The reaction N-SiH2(NEt2)* + NH3 + NH3 → N-SiH2(NH2)* + HNEt2 + NH3 (co-reactant's ligand exchange; following N-H* + SiH2(NEt2)2 → N-SiH2(NEt2)* + HNEt2; the grafted Si is bonded to one NH of the surface) on NH₂/NH-terminated β-Si₃N₄(0001) (6.0 and 6.0 nm⁻², respectively) (1.50 nm² supercell) was studied in HSE06-D3(BJ)//r2SCAN+rVV10 with a CCSD(T) cluster correction (remark: not checked against measurements), where its co-adsorption energy, both molecules, before reaction (negative = bound) equals -0.66 eV, its reaction energy after byproduct desorption, relative to the separated reactants equals 0.17 eV, its reaction energy from isolated reactants to adsorbed products (before desorption) equals -0.57 eV and its energy of desorption of both gaseous products equals 0.75 eV.

Within ωB97M-V//r2SCAN+rVV10, the etch step (*NH)2(*O)SiF + HF(g) + NH3(g) → (*NH)(*O)SiF2···*NH2 + NH3(g) (HF adding across the Si-N back bond, with NH3 as the proton's relay; NH in place of two of the site's O neighbours) on α-cristobalite SiO₂(101) with 4.9 single Si-OH groups per nm² (1.63 nm² surface cell) (remark: not checked against measurements; a proton is already shared or passed in the adsorbed state) is found to have an E_ads of both molecules together before reaction (negative if bound) of -1.30 eV.